{"compound": "Ga2TeS2", "space_group": "Cc", "system": "tellurium-on-sulfur antisite defect (Te_{S}), 4a site at (0.03, 0.41, 0.11)", "method": "r2SCAN+rVV10 with HSE06 band edges", "emission bandwidth at room temperature for hole capture by a center of charge -2 [eV]": 0.33}
{"compound": "LiGaW2O8", "space_group": "P2/c", "system": "silicon substitutional on gallium (Si_{Ga})", "method": "HSE06", "remark": "further charges may be stable", "(+1/0) CTL above the VBM [eV]": 3.91, "(+1/0) CTL below the CBM [eV]": 0.78}
{"compound": "lithium hexafluorohafnate (Li2HfF6)", "space_group": "P-31m", "system": "fluorine vacancy (V_{F})", "method": "r2SCAN with HSE06 band edges", "remark": "further charges may be stable", "emission bandwidth at room temperature for hole capture by a center of charge 0 [eV]": 0.84}
{"compound": "RhSn (100)", "space_group": "P213", "system": "terminated by RhSn over Sn", "method": "r²SCAN", "isotropic surface stress f (tensile positive) [N/m]": 1.9}
{"compound": "RbBSe3", "space_group": "P21/c", "system": "bromine substitutional on selenium (Br_{Se}), Wyckoff position 4e (0.04, 0.69, 0.86), at the chemical potential limit most favorable to the defect", "method": "r2SCAN+rVV10 with HSE06 band edges", "formation energy with the Fermi level at midgap [eV]": 1.50}
{"compound": "scandium(III) sulfide (Sc2S3)", "space_group": "C2/m", "system": "zinc substitutional on scandium (Zn_{Sc}), at (0, 0.33, 0), Wyckoff 4g, synthesis conditions most conducive to this defect", "method": "r2SCAN with HSE06 band edges", "remark": "further charges may be stable", "E_form at the VBM (q = +1) [eV]": 1.53, "E_form at the VBM (q = -1) [eV]": 2.12}
{"compound": "CePt4In", "space_group": "F-43m", "system": "(110) surface, ending in 2 Pt over CePt2In", "method": "r²SCAN", "vacuum work function [eV]": 4.35}
{"compound": "IrSbS", "space_group": "Pbca", "system": "fluorine substitutional on sulfur (F_{S})", "method": "r2SCAN with HSE06 band edges", "remark": "further charges may be stable", "number of unpaired electrons (q = +1)": 0.00, "number of unpaired electrons (q = 0)": 1}
{"compound": "BaAl4S7", "space_group": "Pmn21", "system": "F on S's site, site 2a at 0 0.86 0.52, in the growth that favours it most", "method": "r2SCAN with HSE06 band edges", "formation energy with the Fermi level at midgap [eV]": 0.47}
{"compound": "Pb3ZrTi2O9 (100)", "space_group": "Pmm2", "system": "terminated by ZrTi2O6 over Pb3O3, from the bulk band edges", "method": "HSE06", "ionization potential (IP) [eV]": 5.71}
{"compound": "Li8TaNb7O24", "space_group": "R3", "system": "Ta on Nb's site, site 9b at 0.0 0.5 0.28", "method": "DD-RSH-CAM", "remark": "further charges may be stable", "(+4/0) CTL above the VBM [eV]": 1.77, "(+4/0) CTL below the CBM [eV]": 4.44}
{"compound": "Y0.75Lu1.25O3", "space_group": "Ia-3", "system": "random alloy", "method": "r²SCAN", "energy of mixing [meV atom⁻¹]": 2.7, "enthalpic interaction parameter [eV per shared site]": 0.029, "calculated density [g/cc]": 7.76, "volume in excess of the Vegard's law prediction [%]": 0.0}